DFT results

hydroxylated α-cristobalite SiO2(101) (single silanols, 4.9 OH/nm²), reaction Ga-O-H* + SiCl4 → Ga-O-SiCl3* + HCl (next cycle's ligand exchange; following O-H* + GaMe3 → O-GaMe2* + CH4 and then O-GaMe2* + H2O → O-GaMe(OH)* + CH4 and then O-GaMe(OH)* + H2O → O-Ga(OH)2* + CH4; the grafted Ga is bonded to one O and one OH of the surface), 1.63 nm² surface cell by r2SCAN+rVV10 (remark: the starting surface has a lower form) -> Si–O interatomic distance for the new bond in the product structure 1.58 Å